Q: What does r2SCAN+rVV10 give for a full inhibitor layer of isopropanol (bound by iPrOH → C3H7O* + ½ H2) on Ru(0001) (clean surface) (lateral cell area 1.57 nm², 3.8 molecules per square nanometre)?
A: The average O-Ru bond length to the surface is 2.17 Å, the mean fragment charge (Bader) for the largest adsorbed piece of a molecule is -0.55 e and the Δμz of the cell relative to the uninhibited surface, with z along the outward normal and positive meaning positive end outward is 1.73 e Å.